Calculated properties

DFT-PBEsol gives Ba<sub>3</sub>FeTa<sub>2</sub>O<sub>9</sub> (P-3m1) a net magnetic moment μ of 0.27 Bohr magnetons per atom. DFT-r2SCAN predicts that ThCr2Si2-type NpCo<sub>2</sub>Si<sub>2</sub> (remark: not the ground state) has a net magnetic moment μ of 0.80 Bohr magnetons per atom. SCAN+rVV10 predicts that GdPdBi (P4/nmm) has a net magnetic moment μ of 2.45 Bohr magnetons per atom. r²SCAN+rVV10 gives Mo<sub>3</sub>Co<sub>4</sub>Sn<sub>2</sub> (P-3m1) (sheared by +1.12% between the [1-100] and [0001] axes) a net magnetic moment μ of 0.81 Bohr magnetons per atom. vdW-DF-cx gives BaMoO$_6$P (P312, no. 149) a net magnetic moment μ of 0.11 Bohr magnetons per atom. LDA (VWN) predicts that cerium fluorosulfide (P4/nmm) has a net magnetic moment μ of 0.30 Bohr magnetons per atom. AM05+U gives K<sub>2</sub>BaMnV<sub>2</sub>O<sub>8</sub> (P-3m1) (biaxial ε<sub>∥</sub> = +2%, (11-20) plane) a net magnetic moment μ of 0.36 Bohr magnetons per atom. DFT-r2SCAN predicts that CeYAu<sub>4</sub>In<sub>2</sub> (P4/mmm) (remark: doubtful) has a net magnetic moment μ of 0.12 Bohr magnetons per atom. BLYP predicts that iron tungstate (P-1) (same cell size and shape as CuWO<sub>4</sub>) has a net magnetic moment μ of 0.67 Bohr magnetons per atom. DFT (LDA) predicts that Fe<sub>2</sub>Co<sub>5</sub>Ni (I4/mmm) has a net magnetic moment μ of 1.55 Bohr magnetons per atom. PBEsol+SOC predicts that MgTaCo<sub>4</sub>Ga<sub>2</sub> (P4/mmm) has a net magnetic moment μ of 0.14 Bohr magnetons per atom. DFT-PBEsol gives Ba<sub>2</sub>MnZnO<sub>2</sub>SeS (P3m1) (FM ordering) a net magnetic moment μ of 0.62 Bohr magnetons per atom.